First-principles data

Crystal	Space group	Functional	Result
AgTe3	I4/mmm	r2SCAN+rVV10	density of states at the Fermi level with spin-orbit coupling 0.40 per eV per atom
La2PdAu3As4	P-4m2	DFT (r2SCAN)	density of states at the Fermi level with spin-orbit coupling 0.31 per eV per atom
Au3Ni8Zr	R3m, #160	DFT (r2SCAN)	density of states at the Fermi level with spin-orbit coupling 0.73 per eV per atom
Ge3SnSr2Zn4	P-4m2, #115	DFT (r2SCAN)	density of states at the Fermi level with spin-orbit coupling 0.16 per eV per atom
Au3CuGa2	Pmmn, #59	DFT (r2SCAN)	density of states at the Fermi level with spin-orbit coupling 0.33 per eV per atom
Li2ScOsO6	P21/c	DFT (r2SCAN)	density of states at the Fermi level with spin-orbit coupling 0.35 per eV per atom; E_coh with spin-orbit coupling 5.30 eV/atom
Yb2S3	Ia-3	r2SCAN+rVV10	density of states at the Fermi level with spin-orbit coupling 0.44 per eV per atom
AgAuBa6Rh	P-31c, #163	DFT (r2SCAN)	density of states at the Fermi level with spin-orbit coupling 0.63 per eV per atom
Ni2Rh4IrPt	P4/mmm	DFT (r2SCAN)	density of states at the Fermi level with spin-orbit coupling 1.20 per eV per atom; E_coh with spin-orbit coupling 5.23 eV/atom
Al4Au3Y2Zn	P-4m2, #115	DFT (r2SCAN)	density of states at the Fermi level with spin-orbit coupling 0.37 per eV per atom
Hf9SeW4	P63/mmc, #194	DFT (r2SCAN)	density of states at the Fermi level with spin-orbit coupling 0.73 per eV per atom
Ni2Se6Ta9	P-62m, #189	DFT (r2SCAN)	density of states at the Fermi level with spin-orbit coupling 0.40 per eV per atom